DFT results

The etch step (*O)2SiF2 + HCl(g) + H2O(g) → (*O)SiClF2 + *OH + H2O(g) (HCl breaking the Si-O back bond, with H2O as the proton's relay; once the site has reacted with 1 HF) on amorphous SiO2 surface bearing 4.1 OH per square nanometre (Si site with initial d(Si–F) = 1.57, 1.58 Å and d(Si–O) = 1.59, 1.61 Å, 1.45 nm² supercell) was studied in transition-state theory on ωB97M-V//r2SCAN+rVV10 (remark: r2SCAN+rVV10 missed its lab check on barriers; one patch of a glass that a learned potential made; one site of one small amorphous model; the products lie above the transition state; the surface is metastable, as it has a lower form), where its common logarithm of the elementary-step rate constant in s⁻¹ at 25 °C, referenced to the adsorbed state equals -4.7, its common logarithm of the elementary-step rate constant in s⁻¹ at 250 °C, referenced to the adsorbed state equals 2.2 and its common logarithm of the elementary-step rate constant in s⁻¹ at 600 °C, referenced to the adsorbed state equals 5.8.
The reaction H* + H* → H2(g) (recombinative desorption) at neighbouring atoms of two dimers in one row (Si-H and Si-H) on otherwise bare Si(001)-(2×1) strained +3.0% in plane (2.51 nm² simulation cell) was studied in transition-state theory on RPBE//r2SCAN+rVV10 (remark: r2SCAN+rVV10 missed its lab check on barriers; a bare dimer is flat rather than buckled in some state; on this stretched face a flat dimer may be lower), where its common logarithm of the reaction rate constant over the barrier (s⁻¹) at T = 400 °C equals -0.8, its common logarithm of the reaction rate constant over the barrier (s⁻¹) at T = 600 °C equals 2.6, its common logarithm of the reaction rate constant over the barrier (s⁻¹) at T = 800 °C equals 4.7 and its common logarithm of the reaction rate constant over the barrier (s⁻¹) at T = 1000 °C equals 6.2.